MnFeSi2 (No. 4), double counting: fixed, bands: pbesol, kelvin: 600 | PBEsol+DMFT at 600 K with a fixed double counting, paramagnetic, with an assumed rate for phonons | ρ (paramagnetic, DMFT, T = 600 K) 219 μΩ·cm | thermopower S (DMFT, PM phase, 600 K) 13 uV/K
IrMo2O6 (P42/mnm), double counting: following, bands: r2scan, kelvin: 600 | r2SCAN+DMFT at 600 K, paramagnetic, with an assumed rate for phonons (remark: with mostly assumed scattering) | ρ (paramagnetic, DMFT, T = 600 K) 139 μΩ·cm | thermopower S (DMFT, PM phase, 600 K) -16 uV/K
9R-BaRuO3 (R-3m), double counting: fixed, bands: r2scan, kelvin: 600 | r2SCAN+DMFT at 600 K with no U on the anions and a fixed double counting, paramagnetic, with an assumed rate for phonons (remark: with mostly assumed scattering) | ρ (paramagnetic, DMFT, T = 600 K) 225 μΩ·cm | thermopower S (DMFT, PM phase, 600 K) 35 uV/K
monostrontium ruthenate (SrRuO3) (No. 62), double counting: fixed, bands: r2scan, kelvin: 600 | r2SCAN+DMFT at 600 K with a fixed double counting, paramagnetic, with an assumed rate for phonons | ρ (paramagnetic, DMFT, T = 600 K) 191 μΩ·cm
Co3TiO8 (No. 14), double counting: fixed, bands: r2scan, kelvin: 600 | r2SCAN+DMFT at 600 K with a fixed double counting, paramagnetic, with an assumed rate for phonons | ρ (paramagnetic, DMFT, T = 600 K) 380 μΩ·cm
Mn4AsTe2 (I4/mmm), double counting: fixed, bands: r2scan, kelvin: 600 | r2SCAN+DMFT at 600 K with no U on the anions and a fixed double counting, paramagnetic, with an assumed rate for phonons | ρ (paramagnetic, DMFT, T = 600 K) 934 μΩ·cm | thermopower S (DMFT, PM phase, 600 K) -29 uV/K
Ru2VO6 (No. 136), u: 5.3, j: 0.67, double counting: following, bands: r2scan, kelvin: 600 | r2SCAN+DMFT at 600 K with U = 5.3 eV and J = 0.67 eV, paramagnetic, with an assumed rate for phonons (remark: with mostly assumed scattering) | ρ (paramagnetic, DMFT, T = 600 K) 166 μΩ·cm
MnCu7 (No. 225), double counting: following, bands: r2scan, kelvin: 600 | r2SCAN+DMFT at 600 K, paramagnetic, with an assumed rate for phonons | ρ (paramagnetic, DMFT, T = 600 K) 25 μΩ·cm | thermopower S (DMFT, PM phase, 600 K) 14 uV/K
VMnCoGa (No. 216), j: 1.1, double counting: fixed, bands: r2scan, kelvin: 600 | r2SCAN+DMFT at 600 K with J = 1.1 eV and a fixed double counting, paramagnetic, with an assumed rate for phonons (remark: with mostly assumed scattering) | ρ (paramagnetic, DMFT, T = 600 K) 329 μΩ·cm | thermopower S (DMFT, PM phase, 600 K) 12 uV/K
L12 Co3Pt, u: 6.9, double counting: fixed, bands: r2scan, kelvin: 600 | r2SCAN+DMFT at 600 K with U = 6.9 eV and a fixed double counting, paramagnetic, with an assumed rate for phonons | ρ (paramagnetic, DMFT, T = 600 K) 25 μΩ·cm
iron monotelluride (FeTe) (No. 194), j: 1.2, double counting: fixed, bands: r2scan, kelvin: 600 | r2SCAN+DMFT at 600 K with J = 1.2 eV and a fixed double counting, paramagnetic, with an assumed rate for phonons | ρ (paramagnetic, DMFT, T = 600 K) 166 μΩ·cm | thermopower S (DMFT, PM phase, 600 K) 0.0 uV/K
Zr6MnCo12ZnAl6 (R-3), double counting: fixed, bands: r2scan, kelvin: 600 | r2SCAN+DMFT at 600 K with a fixed double counting, paramagnetic, with an assumed rate for phonons (remark: with mostly assumed scattering) | ρ (paramagnetic, DMFT, T = 600 K) 439 μΩ·cm | thermopower S (DMFT, PM phase, 600 K) 15 uV/K
Mg2MnTi3O8 (No. 160), u: 3.0, double counting: following, bands: pbesol, kelvin: 600 | PBEsol+DMFT at 600 K with U = 3 eV, paramagnetic, with an assumed rate for phonons (remark: with mostly assumed scattering) | ρ (paramagnetic, DMFT, T = 600 K) 250 μΩ·cm | thermopower S (DMFT, PM phase, 600 K) -47 uV/K
Fe3CoSi4 (P3), double counting: fixed, bands: r2scan, kelvin: 600 | r2SCAN+DMFT at 600 K with a fixed double counting, paramagnetic, with an assumed rate for phonons | ρ (paramagnetic, DMFT, T = 600 K) 445 μΩ·cm
Ba4ScCrW2O12 (No. 166), double counting: following, bands: r2scan, kelvin: 600 | r2SCAN+DMFT at 600 K, paramagnetic, with an assumed rate for phonons (remark: with mostly assumed scattering) | ρ (paramagnetic, DMFT, T = 600 K) 256 μΩ·cm | thermopower S (DMFT, PM phase, 600 K) -26 uV/K
TaFe2Ru9Ga2Al4 (No. 12), double counting: fixed, bands: pbesol, kelvin: 600 | PBEsol+DMFT at 600 K with a fixed double counting, paramagnetic, with an assumed rate for phonons (remark: with mostly assumed scattering) | ρ (paramagnetic, DMFT, T = 600 K) 170 μΩ·cm | thermopower S (DMFT, PM phase, 600 K) 43 uV/K
V2MnCo2NiSb3 (No. 44), u: 3.0, double counting: fixed, bands: r2scan, kelvin: 600 | r2SCAN+DMFT at 600 K with U = 3 eV and a fixed double counting, paramagnetic, with an assumed rate for phonons | ρ (paramagnetic, DMFT, T = 600 K) 445 μΩ·cm | thermopower S (DMFT, PM phase, 600 K) -116 uV/K
CoPt8 (I4/mmm), j: 0.5, double counting: fixed, bands: r2scan, kelvin: 600 | r2SCAN+DMFT at 600 K with J = 0.5 eV and a fixed double counting, paramagnetic, with an assumed rate for phonons (remark: with mostly assumed scattering) | ρ (paramagnetic, DMFT, T = 600 K) 16 μΩ·cm
Cu3Rh4O8 (No. 166), u: 1.0, j: 0.1, double counting: following, bands: r2scan, kelvin: 600 | r2SCAN+DMFT at 600 K with U = 1 eV and J = 0.1 eV, paramagnetic, with an assumed rate for phonons (remark: with mostly assumed scattering) | ρ (paramagnetic, DMFT, T = 600 K) 752 μΩ·cm | thermopower S (DMFT, PM phase, 600 K) 87 uV/K
Fe3Co3Rh2 (No. 123), double counting: fixed, bands: r2scan, kelvin: 600 | r2SCAN+DMFT at 600 K with a fixed double counting, paramagnetic, with an assumed rate for phonons | ρ (paramagnetic, DMFT, T = 600 K) 69 μΩ·cm | thermopower S (DMFT, PM phase, 600 K) -1 uV/K
ordered VFe2Ge0.5Si0.5 (No. 166), double counting: fixed, bands: pbesol, kelvin: 600 | PBEsol+DMFT at 600 K with a fixed double counting, paramagnetic, with an assumed rate for phonons (remark: with mostly assumed scattering) | ρ (paramagnetic, DMFT, T = 600 K) 137 μΩ·cm | thermopower S (DMFT, PM phase, 600 K) -37 uV/K